DFT results

According to r2SCAN, Ag₂AuCa₄In (#166) has a colour CIELAB (L*) of 75, a colour CIELAB (a*) of 20, a colour CIELAB (b*) of 10 and a colour CIELAB (C*) of 22. According to r2SCAN, Cl₂Cs₂F₄Rh (#139) has a field gradient Vzz (Cl) of 21.8 ×10²¹ V/m², a field gradient's asymmetry (Cl) of 0.00, a quadrupole coupling size (Cl) of 43.0 MHz, a highest NQR line (Cl) of 21.5 MHz, a field gradient Vzz (F) of 15.8 ×10²¹ V/m² and a field gradient's asymmetry (F) of 0.53. According to r2SCAN, B₆Ba₂O₁₃Zn₂ (#2) has a mean Bader charge (Ba) of 1.69 e, a mean Bader charge (Zn) of 1.34 e, a mean Bader charge (B) of 2.42 e and a mean Bader charge (O) of -1.58 e. According to r2SCAN, Hf₃Pd₁₂V (#123) has a resistivity times mean free path along worst axis of 59.0 ×10⁻¹⁶ Ω m² and a spin polarisation of current of -5 %.